Crystal; Symmetry; System; Functional; Remark; Result
bare Cu(111); -; "tetrakis(dimethylamido)hafnium adsorbed on a full inhibitor layer of acetic acid (bound by AcOH → C2H3O2* + ½ H2; 6.7 per nm²), 1.48 nm² cell"; rev-vdW-DF2//r2SCAN+rVV10; not checked against measurements; E_ads of the molecule (negative = bound) -0.46 eV
gas-phase dissociation SnMe2Br2⁺ → SnMe2Br + Br⁺; -; -; ωB97M-V//ωB97X-D3(BJ); not checked against measurements; energy of dissociation at 0 K 5.70 eV
Ru thermal ALD on Ru(0001) with Ru(Me-amd)2(CO)2 as the precursor and H2O as the co-reactant; -; doses: 10 Pa for 2 s then 100 Pa for 10 s, with 5 s purges, Me-amd: N,N'-dimethylacetamidinate; a mean-field microkinetic model on optB88-vdW//rev-vdW-DF2 (worse than guessing on published processes); "this model missed its lab check; the model has no sink for the precursor's carbon, so any that stays limits growth; no sign that the precursor is stable"; upper edge of the ALD window within the scanned range of 50 to 400 °C 400 °C
amorphous Ta2O5 with 4.7 OH/nm²; -; full inhibitor layer of bis(dimethylamino)dimethylsilane (bound by SiMe2(NMe2)2 + H* → SiC4H12N* + C2H7N), A = 1.27 nm², θ = 3.1 molecules nm⁻²; optB88-vdW//r2SCAN+rVV10; "r2SCAN+rVV10 missed its lab check on layers' densities and losses; one patch of a glass that a learned potential made; the slab has a lower form"; "mean reaction energy per molecule -1.36 eV; re-adsorption reaction energy of the least strongly bound molecule -1.01 eV"
HBr adsorbed on hydroxylated m-HfO2(-111), 2.3 terminal + 2.3 bridging OH nm⁻²; -; coverage 0.76 × 10¹⁴ cm⁻², molecular state; r2SCAN+rVV10; at best metastable, as a reacted form is lower in r2SCAN+rVV10; "Bader charge on the adsorbate (net, positive for electron loss) -0.03 e; vacuum energy level shift on adsorption 0.14 eV"
adsorbate-free W(110); -; reaction W(CO)6 → W(CO)5* + CO* (dissociative adsorption), surface supercell of 1.13 nm²; transition-state theory on r2SCAN+rVV10; "this method missed its lab check on barriers; a barrierless path may exist; a higher saddle may lie on the way; a lower path may exist; the saddle covers only a later part of the step"; "base-10 logarithm of the rate constant (s⁻¹) at 100 °C, with the start of the path as the reference state 9.6; base-10 logarithm of the rate constant (s⁻¹) at 200 °C, with the start of the path as the reference state 10.3; base-10 logarithm of the rate constant (s⁻¹) at 300 °C, with the start of the path as the reference state 10.7; base-10 logarithm of the rate constant (s⁻¹) at 400 °C, with the start of the path as the reference state 11.0"
ferroelectric LiTaO3; R3c; Sn on Ta's site; HSE06; -; "shortest Sn–O bond length, q = +3 1.92 Å; off-center displacement of Sn (charge state +3) 0.31 Å; shortest Sn–O bond length, q = -1 2.01 Å; off-center displacement of Sn (charge state -1) 0.04 Å"
pristine surface of amorphous InGaZnO4; -; Si atom (bonded to N and 3 C) of intact adsorbed SiMe3(NMe2), coverage 0.86 × 10¹⁴ cm⁻²; r2SCAN ΔSCF on r2SCAN+rVV10 geometries; "its lab check passed, but had no case like this; one small patch, and a learned potential made the glass"; Si 2p3/2 binding energy (referenced to the vacuum level of the adsorbate-free surface, calibrated to one measured line) 106.74 eV
alpha-aluminum oxide; -; Rh_{Al} defect, total spin moment of 2 μB in the +2 charge state and 1 μB in the +1 charge state; HISS; such values missed their lab check; emission FWHM at 0 K for electron capture in charge state +2 0.72 eV
amorphous In-Ga-Zn-O (In:Ga:Zn = 1:1:4); -; "O atom (neighbours Ga at 1.89 Å (which has 4 O), Zn at 1.96 Å (4 O), Zn at 2.04 Å (4 O), Zn at 2.09 Å (5 O); 2.46 Å from the defect) at an O vacancy (charge +2; the missing O was bonded to 1 In and 3 Zn; nearest metals Zn at 2.0 Å, Zn at 2.3 Å, In at 2.4 Å, Zn at 2.6 Å and Zn at 3.3 Å)"; r2SCAN; "not checked against measurements; a learned potential made the glass; without the cell's charged background, about 0.2 eV higher per unit of positive charge; with the core hole its sign may differ"; "O 1s BE shift (initial state only) vs. mean O BE of the defect-free film 0.58 eV; initial-state oxygen 1s core-electron binding energy minus that of the same atom without the defect 1.05 eV"
polar orthorhombic (Pca21) ZrO2 with Nb on 12.5% of the cation sites and compensating vacancies on 3.12% of the cation sites; -; stress-free, one quasi-random Zr27Nb4O64 cell; r2SCAN; not checked against measurements; "unit-cell edge length a 5.285 Å; b lattice parameter 5.047 Å; cell parameter c 5.088 Å"
NiSi2; Fm-3m; (331) surface, outer planes as cut: Ni/Si/Si/Ni at depths of 0.0/0.3/0.9/1.2 Å; optB88-vdW//rev-vdW-DF2; "not checked against measurements; in this method the crystal is unstable against its neighbouring phases"; surface energy γ (at mid-range chemical potentials) 1.37 J/m²
gas-phase reaction ZnH → Zn + H; -; -; ωB97M-V//PBE0-D3(BJ); -; "bond dissociation enthalpy, ΔH_298 92.0 kJ/mol; reaction Gibbs free energy at 298 K and 1 bar 71 kJ/mol; reaction Gibbs free energy at 500 K and 1 bar 55 kJ/mol; reaction Gibbs free energy at 700 K and 1 bar 40 kJ/mol"
fcc iridium (111) junction with a 4-atomic-plane rock-salt ZrN(001) liner; -; bottom-to-top order, 5:3:5 commensurate interface supercell (surface cells per layer), max. strain 1.8%, layer-to-layer twist of close-packed rows 14°, then 14°, top and bottom electrodes aligned; LAK + Landauer transport; "the same calculation in r2SCAN missed its lab check on sharp joins of pure metals; an idealized interface"; "area-specific resistance 25.6 fΩ m²; ⟨R⟩, average electron reflection probability 98.0 %; Landauer G/A 0.03820 ×10¹⁵ S/m²"
ZnMe2 adsorbed on α-cristobalite SiO2(101) with 4.9 single silanols per nm²; -; coverage 0.61 × 10¹⁴ cm⁻², molecular state; r2SCAN+rVV10; -; "shortest bond from adsorbate Zn to surface O 2.37 Å; maximum adsorption-induced Zn–C bond length change 0.029 Å"
Si(110) slab with H atoms on the remaining surface sites; -; band of the Ge-Si stretch of SiH3 bonded to Ge (2 modes per cell) at the reacting site after the step Si2H6(g) → SiH3* + SiH3* (at two bonded surface atoms (bare Ge and bare Ge)), simulation cell of 1.3 nm²; PBEsol; "not checked against measurements; the product may have lower forms"; absolute IR intensity A per cell (E-field perpendicular to the surface) 0.0 km/mol
amorphous In-Ga-Zn-O (In:Ga:Zn = 2:1:1); -; "In atom (bonded to 6 O; 3.56 Å from the defect) at an O vacancy holding one H (charge -1; as H on metal; the missing O was bonded to 3 In and 1 Zn; nearest metals Zn at 1.8 Å, In at 2.2 Å, In at 2.7 Å, In at 2.8 Å and In at 3.4 Å)"; LAK on r2SCAN geometries; "such values missed their lab check, which had only other elements; a learned potential made the glass; it may ionize in a larger cell; metals trap two of the electrons, and in HSE06 such forms are almost never as stable as charge +1"; nuclear quadrupole interaction constant C_Q(¹¹⁵In) -188 MHz
an intermediate of the gas-phase ligand exchange MoOF4 + Al(CH3)3 → MoO(CH3)F3 + Al(CH3)2F; -; singlet, with both the old and the new bonds; ωB97X-D3(BJ) (ωB97X-V for some structures); -; entropy relative to the separated reactants at 298 K and 1 bar -170.9 J/(mol K)
clean (0001) surface of cobalt; -; "C atom (bonded to H and 2 C, and to Co of the surface; C-C 1.42 to 1.44 Å, C-surface Co 2.04 Å; one of 3 alike) of intact adsorbed aniline, coverage 1.19 × 10¹⁴ cm⁻²"; PBEsol ΔSCF on r2SCAN+rVV10 geometries; not checked against measurements; C 1s binding energy shift vs. gaseous aniline (reference C bonded to H and 2 C, bond lengths to non-H atoms 1.39 and 1.40 Å) after adding the work function of the surface without the adsorbate -0.28 eV
reaction of adsorbed cyclo[C(CHC)CHCHCHCHCH] with adsorbed O to adsorbed cyclo[C(CC)CHCHCHCHCH] and OH on Mo(111); -; -; harmonic transition-state theory on RPBE//rev-vdW-DF2; -; "log₁₀(k1/s⁻¹), forward step, per site with θ = 1 for each adsorbed reactant, T = 200 °C -0.7; log₁₀(k1/s⁻¹), forward step, per site with θ = 1 for each adsorbed reactant, T = 300 °C 1.8; log₁₀(k1/s⁻¹), forward step, per site with θ = 1 for each adsorbed reactant, T = 400 °C 3.6; log10 of the reverse rate coefficient in s⁻¹ per surface site at 300 °C, for unit coverages of the reacting species 4.2"
the gas-phase dissociative ionization e⁻ + GaMe2(NMe3) → GaMe2⁺ + NMe3 + 2 e⁻; -; -; ωB97M-V//ωB97X-D3(BJ); not checked against measurements; thermodynamic threshold (T = 0 K) 6.61 eV
polar orthorhombic ZrO2 whose cation sites are 3.12% Al and 3.12% Sc, with 1.56% of the O sites vacant to compensate; -; fully relaxed, single Zr30AlScO63 SQS; HSE06 on r2SCAN+rVV10 geometries; not checked against measurements; calculated band-gap energy (counting any defect levels) 5.09 eV
the gas-phase ligand exchange SiCl(CH3)3 + SiH3N(CH3)2 → SiCl(CH3)2(N(CH3)2) + SiH3CH3; -; -; ωB97M-V//ωB97X-D3(BJ); -; "Eckart κ(T) for the highest transition state at T = 100 °C 1; Eckart κ(T) for the highest transition state at T = 200 °C 1; Eckart κ(T) for the highest transition state at T = 300 °C 1; Eckart κ(T) for the highest transition state at T = 400 °C 1"
amorphous In-Ga-Zn-O (In:Ga:Zn = 3:1:1); -; O atom (bonded to 2 Ga and 1 Zn at 1.80 to 1.95 Å), quenched structure 2, no defects; LAK on r2SCAN geometries; "such values missed their lab check; a learned potential made the glass"; ¹⁷O quadrupolar coupling constant C_Q 4.54 MHz
gas-phase reaction Si(NEtMe)4 + NH3 → Si(NH2)(NEtMe)3 + HNEtMe; -; -; r2SCAN-D4//PBE0-D3(BJ); not checked against measurements; reaction enthalpy change, ΔH_rxn (298 K) 5.6 kJ/mol
surface reaction CCHC(CHC)CHC_ads → CCHCCHC_ads + CHC_ads over Ni(111); -; -; harmonic transition-state theory on r2SCAN+rVV10//rev-vdW-DF2; the same calculation in rev-vdW-DF2 missed its lab check on barriers; "log10(kf/s⁻¹) at 200 °C 1.6; log10(kf/s⁻¹) at 300 °C 3.8; log10(kf/s⁻¹) at 400 °C 5.2; log10 of the reverse rate coefficient in s⁻¹ per surface site at 300 °C, for unit coverages of the reacting species 4.2"
HCl attack on an InCl2(H2O)-PH2 cluster representing InP with In–P bond rupture in aqueous medium; -; explicit solvation by 3 extra waters, 1 molar etchant in preassociated form, bond from metal to entering group formed first; LC-ωPBE-D3(BJ)/SMD//B3LYP-D4; "this method missed its lab check; includes the metal's uptake of water; the metal may hold too few waters"; "Gibbs free energy of the reactant complex relative to the separated reactants at 25 °C 15.7 kJ/mol; ΔG of TS1 for In-Cl bond formation at 25 °C with respect to the separate reactants 25.7 kJ/mol; relative Gibbs energy of intermediate 1 (bond intact, new group other than H2O on the metal center, 25 °C, separated reactants = 0) -18.3 kJ/mol; Gibbs energy ΔG of transition state 2 (transfer of hydrogen) relative to the infinitely separated reactants at 25 °C 16.8 kJ/mol; Gibbs free energy of the second intermediate (bond intact, new non-water ligand on the metal) relative to the separated reactants at 25 °C -38.8 kJ/mol; Gibbs free energy change from the isolated reactants to transition state 3 (indium–phosphorus bond scission) at 25 °C -18.1 kJ/mol"
2-atom tungsten cluster supported on β-Si3N4(10-10) bearing 4.5 NH2 and 4.5 NH per square nanometre; -; best structure from the search, no reaction with the substrate; r2SCAN+rVV10; "this method missed its lab check; may include a change of the surface itself"; "E/atom above the bulk metal 5.32 eV; average binding energy per atom of the supported cluster, free-atom reference (positive = bound) 3.03 eV"
elementary step MoBr4(ads) + Si(ads) → MoBr3(ads) + SiBr(ads) on tetragonal MoSi2(112) with Si termination; -; -; harmonic transition-state theory on RPBE//rev-vdW-DF2; "the surface itself rearranges; a lower path, on which other bonds change too, may exist"; log10 of the reverse rate coefficient in s⁻¹ per surface site at 300 °C, for unit coverages of the reacting species -10.2
HfO2/SiO2/Si(001); -; "O atom (bonded to 4 Hf at 2.11 to 2.33 Å; 1.9 Å into the amorphous HfO2 from the SiO2/HfO2 interface nearest the channel's upper face) in a stack"; PBEsol ΔSCF on HSE06 geometries; "atoms' shifts narrowly missed their lab check; one small model of the interface; a final state kept from drawing electrons into an empty level; includes this model's interface dipole"; "ΔEB(O 1s) relative to the average inside the amorphous SiO2 on the upper channel face -1.16 eV; initial-state O 1s CLS vs. the mean line inside a-SiO2 on the upper channel face 0.06 eV; O 1s BE shift due to final-state effects, relative to the average line inside the amorphous SiO2 layer on the upper side of the channel -1.22 eV"
the Σ35 (513)[11-2] symmetric tilt grain boundary in fcc Au; -; -; r2SCAN; -; nearest-neighbor Au-Au distance (shortest) 2.72 Å
initially bare m-ZrO2(-111) after substitution of 6.8 O/nm² by 2 Cl per O removed; -; removal of one surface atom as ZrCl4(g), cell area 1.33 nm²; HSE06//r2SCAN+rVV10; "not checked against measurements; a rebuilt layer, which a real surface needn't reach; an upper bound"; E_removal (easiest site found, any ligands from the surface) 0.37 eV